amorphous SiO2 slab bearing 4.1 OH per square nanometer of surface, band of the N-C stretch of CH2 bonded to C and N (mixed with the N-C stretch of CH3 bonded to N; C-C stretch of CH3 bonded to C; the 2nd highest in wavenumber of 3 such; one mode per cell) at the reacting site before the step O-H* + O-Hf(NEtMe)3* → (O)2Hf(NEtMe)2* + HNEtMe (earlier: Hf(NEtMe)4 binds at O-H and loses NEtMe as HNEtMe), supercell cross-section 1.5 nm²
functional: r2SCAN+rVV10
remark: one small patch, and a learned potential made the glass
mean bond distance of the stretching bonds: 1.457 Å
Cartesian spring constant between the bonded atoms along the internuclear axis: 18.6 eV/Å²
proportion of the band due to the named motion: 32 %

zinc-blende GeSi, Na_Ge, atoms exchanged with reservoirs of the pure elements
functional: r2SCAN with HSE06 band edges
remark: not checked against measurements
most stable charge state with the Fermi level at midgap: 0.00 e

Ti substituting for Co at the coincidence interface of Si-terminated CoSi2(111) with two sheets of graphene, substituting for Co 0.5 Å from the interface plane, one solute atom per 1.10 nm², matched at 3:7 surface cells, rotated by 10.9°, graphene strained by 0.1% and 0.1%
functional: r2SCAN+rVV10
remark: not checked against measurements; an idealized interface, with no sites tried inside the graphene; the boundary rebuilt around the solute; the solute relaxes over 1 Å off that site
segregation energy from its most stable form, off the lattice sites beside an empty Co site, in bulk CoSi2 (negative if bound): -1.27 eV

amorphous In-Ga oxide (In:Ga = 2:1), O atom (bonded to 2 In and 2 Ga at 1.91 to 2.42 Å), defect-free, quenched sample 4
functional: LAK on r2SCAN geometries
remark: such values missed their lab check; a learned potential made the glass
¹⁷O quadrupole coupling constant (C_Q): 3.01 MHz